First-principles data

When Cd2Na2Rb2Te3Se [No. 6] is calculated with vdW-DF-cx (remark: doubtful: the cell and its end members may not have kept one structure), the formation energy referenced to the P2/m phases of RbNaCdTe2 and RbNaCdSe2 is 4.350 meV per atom.